Simulation summary

compound	symmetry	functional	remark	result	measured
NbNiSe2	Pmna	r²SCAN+rVV10	-	volumetric mass density 6.64 g cm⁻³; E_hull (compound itself excluded from the hull) 69 meV atom⁻¹; cohesive energy (E_coh) 4.99 eV/atom; electronic DOS g(EF) 0.26 per eV per atom	-
MnN	P4/mmm	DFT-r2SCAN	-	maximum atomic magnetic moment μ_max 3.38 μ_B; μ_0M_s 0.08 T; absolute spin polarisation at the Fermi level 1 %; energy gain of the FM state over the most stable alternative spin configuration -121 meV per magnetic atom	MnN (θ, tetragonally distorted rocksalt, I4/mmm): ordered moment 3.3 μB (for Mn, 298 K, neutron powder diffraction)
CsPt3In5Ga	Pmmn	r²SCAN+rVV10	-	enthalpy of formation -0.5 eV/atom	-
LiTaO2	P-6m2, hexagonal	DFT-r2SCAN	-	net spin moment 0.0 μ_B/atom	-
(51-2)-oriented WAl3 surface	C2/m, monoclinic	DFT-r2SCAN	-	surface energy per unit area 1.9 J/m2	-
Fe3Co5	Cmmm	DFT-r2SCAN	-	enthalpy of formation -0.2 eV/atom	-
beta-Y2Si2O7	C2/m, monoclinic	DFT-HSE06	-	calculated smallest direct gap 6.62 eV; volumetric mass density 4.01 g cm⁻³; E_hull (compound itself excluded from the hull) -21 meV atom⁻¹	density 4.05 g/cm³ (keiviite, monoclinic, thortveitite group)
(01-12)-oriented Na7Bi2Nb5O21 surface	R3, rhombohedral	DFT-r2SCAN	may be polar	surface energy per unit area 1.1 J/m2	-